Computed values

Ca3Zn3Ga2 (space group Cmcm, no. 63)
functional: r²SCAN
V_zz(Ga): 4.58 ×10²¹ V/m²
EFG asymmetry parameter η at the Ga site: 0.62
Ga quadrupolar coupling constant C_Q (absolute value): 18.9 MHz
highest pure quadrupole resonance frequency of gallium: 10.1 MHz

CaNiTi2O6 (space group C2/c, no. 15)
functional: r2SCAN+U
Curie temperature (Tc): 6.2 K
mean-field estimate of the ordering temperature: 23 K
Weiss constant θ: 23 K
magnon energy bandwidth: 12 meV
spin wave stiffness parameter D_sw: 5.4 meV Å²
exchange stiffness A: 0.04 pJ/m

Y2NiAl8 (space group P4/mmm, no. 123)
functional: r²SCAN
interband ε_2 at 0.5 eV: 25
interband ε_2 at 0.75 eV: 26
interband ε_2 at 1 eV: 22
interband ε_2 at 1.25 eV: 19
interband ε_2 at 1.5 eV: 24
interband ε_2 at 2 eV: 26

Pd3CdH (space group Pm-3m, no. 221)
functional: r²SCAN
V_zz(Pd): -3.07 ×10²¹ V/m²
EFG asymmetry parameter η at the Pd site: 0.00
Pd quadrupolar coupling constant C_Q (absolute value): 49.0 MHz
highest pure quadrupole resonance frequency of palladium: 14.7 MHz
V_zz(Cd): 0.00 ×10²¹ V/m²
V_zz(H): 0.00 ×10²¹ V/m²

BiGaSnO5 (space group C2/c, no. 15)
functional: r2SCAN shifted to the HSE06 gap+SOC
589 nm refractive index for polarization 32° off the c-axis: 2.22
index of refraction at 56° to the a-axis for a wavelength of 589 nm: 2.30
index of refraction for b-polarized light (589 nm): 2.32

Rb3K3Te4Se2 (space group P-62m, no. 189)
functional: r2SCAN+rVV10
V_zz(Rb): 0.72 ×10²¹ V/m²
EFG asymmetry parameter η at the Rb site: 0.57
Rb quadrupolar coupling constant C_Q (absolute value): 2.33 MHz
highest pure quadrupole resonance frequency of rubidium: 1.23 MHz
V_zz(K): -0.33 ×10²¹ V/m²
EFG asymmetry parameter η at the K site: 0.22

MgPaUO6 (space group P-31c, no. 163)
functional: r²SCAN
O quadrupolar coupling constant C_Q (absolute value): 1.24 MHz
highest pure quadrupole resonance frequency of oxygen: 0.353 MHz

Li2PbMnI6 (space group R3, no. 146)
functional: r2SCAN+U+rVV10 shifted to the HSE06 gap
n_∞: 2.25
optical permittivity ε_opt: 5.07
RI at 589 nm: 2.38
birefringence in the long-wavelength limit: 0.004
Δn at 589 nm: 0.001
V_d: 12

CaAu4Sb (space group F-43m, no. 216)
functional: r²SCAN
formation enthalpy: -0.40 eV atom⁻¹

AgScCl4 (space group C2/m, no. 12)
functional: r2SCAN+rVV10 shifted to the HSE06 gap
n_∞: 1.90
optical permittivity ε_opt: 3.60
RI at 589 nm: 1.95
birefringence in the long-wavelength limit: 0.136
Δn at 589 nm: 0.174
V_d: 22

La4Pd2Sn5 (space group C2/m, no. 12)
functional: r²SCAN
Bader volume averaged over La sites: 25.3 Å^3
Bader volume averaged over Pd sites: 22.0 Å^3
Bader volume averaged over Sn sites: 31.5 Å^3

FeRhSi (space group P4/nmm, no. 129)
functional: r²SCAN
N(E_F): 0.26 per eV per atom